Simulation summary

| crystal | symmetry | case | method | remark | result |
|---|---|---|---|---|---|
| HfZrB4 | P6/mmm | - | AM05 | - | density of states within about 0.2 eV of the Fermi level 0.107 states/eV per atom |
| CuAgHf₂ | P4mm, no. 99 | - | DFT (PBEsol) | - | calculated band gap 0.00 eV |
| K₂SrSiS₃Se | P1, no. 1 | - | r²SCAN0+SOC | - | calculated band gap 4.89 eV |
| BaLi₂GeSe₂S₂ | Fmm2, no. 42 | - | AM05 | - | electron effective mass 0.42 electron masses |
| CdSnO3 | P21/m | -0.75% uniaxial strain along [010] | MACE-MPA-0 (machine-learned potential) | - | volume 15.6 Å³ per atom |
| NbAg₃S₂Te₂ | C2, no. 5 | - | r2SCAN meta-GGA | doubtful | electron effective mass 0.60 electron masses |
| LaIn3Cu4O8 | R-3m | - | r2SCAN meta-GGA | - | density 6.073 g/cm³; mean distance to the nearest neighbour 1.928 Å; lattice constant a 6.888 Å; lattice constant c 17.28 Å; mean distance from La to its 6 nearest neighbours 2.395 Å; mean distance from In to its 6 nearest neighbours 2.210 Å |
| Mg3NSb | Pm-3m | at 6 GPa | PET-OMat-S (machine-learned potential) | - | mean lattice thermal conductivity at 300 K 9.552 W/(m K); mean lattice thermal conductivity at 300 K with a single isotope of each element 9.876 W/(m K) |
| Zr₄CN₃ | P3̄m1, no. 164 | - | HISS | - | calculated band gap 0.00 eV |
| AgTaCl6 | R-3 | - | DFT (PBEsol) | doubtful | hole mass (harmonic mean over directions) 2.672 m_e |
| Sc₂La₂Si₂N | I4/mmm, no. 139 | - | PET-MAD-S 1.6 (machine-learned potential) | - | lowest optical phonon at the zone centre (negative if imaginary) 89.22 cm⁻¹ |
| Y₃GdO₄F₄ | Cm, no. 8 | - | DFT (PBEsol) | - | formation energy -3.92 eV per atom |